{"formula": "Cu substituting for Ga, with H added, near the a-Al2O3/a-InGaZnO4 interface", "case": "1.9 Å from interface 1 on the amorphous InGaZnO4 side", "xc": "HISS", "remark": "one site in one model; not checked against measurements", "binding energy E_b referenced to an isolated H atom, positive for a bound state, with the defect charge unchanged at 0 [eV]": 4.92}